Cleavage along a (100) plane doped with Be at Cu sites in cubic Cu (Fm-3m, cubic) (3.92 Be atoms/nm² (1 per 4 primitive surface cells), charge-neutral supercell, cleaved between atomic layers 1.79 Å apart) was studied in PBEsol on rescaled r2SCAN geometries (remark: not checked against measurements), where its change in unrelaxed cleavage energy per Be atom with respect to the pristine crystal equals 0.18 eV, its maximum traction under rigid separation (estimated at the r2SCAN peak-traction opening) equals 25.0 GPa and its relative shift of the maximum traction from the pure-crystal value, estimated at the opening of maximum traction in r2SCAN equals 0.4 %.